Simulation summary

Cr2MnTe6 (C2/m, #12) was studied in r2SCAN+rVV10, where its net magnetization equals 0.91 μB per atom.